First-principles data

With HSE06 on r2SCAN+rVV10 geometries, we obtain for a vacuum-separated Hf$_{0.5}$Zr$_{0.5}$O$_{2}$ (100) slab containing 6 cation planes and constructed from the antipolar orthorhombic structure (space group Pbca) (indexed on a 10.0 × 5.2 × 5.1 Å cell, Hf and Zr in alternate planes, with 1 × (O added as a peroxide) on each face per 27 Å² cell) (remark: not checked against measurements) a surface energy (mean of both faces, relative to the crystal and free O2 at 0 K) of 2.00 J/m², an energy relative to the bulk monoclinic (P21/c) phase and free O2 at 0 K of 607.2 meV per cation, an energy of the crystal that it was cut from relative to the bulk monoclinic (P21/c) phase of 55.4 meV per cation and a magnitude of the difference between its faces' vacuum levels of 0.00 eV.

With PBEsol on r2SCAN+rVV10 geometries, we obtain for a free-standing (110) film of 4 cation layers cut from polar orthorhombic (Pca21) HfO2 (polar axis c, bare) (remark: not checked against measurements; it may have no barrier to the lower form; only metastable) a surface energy (mean of both faces) of 1.60 J/m², an energy relative to the bulk monoclinic (P21/c) phase of 972.1 meV per cation and a magnitude of the difference between its faces' vacuum levels of 0.00 eV.